First-principles data

| Compound | Symmetry | Method | Imaginary dielectric function ε2 (interband only) at 0.5 eV | Imaginary dielectric function ε2 (interband only) at 0.75 eV | Imaginary dielectric function ε2 (interband only) at 1 eV | Imaginary dielectric function ε2 (interband only) at 1.25 eV | Imaginary dielectric function ε2 (interband only) at 1.5 eV | Imaginary dielectric function ε2 (interband only) at 2 eV |
|---|---|---|---|---|---|---|---|---|
| BaNi₂As₂ | C2/c | DFT (r2SCAN) | 60 | 36 | 27 | 20 | 15 | 9.4 |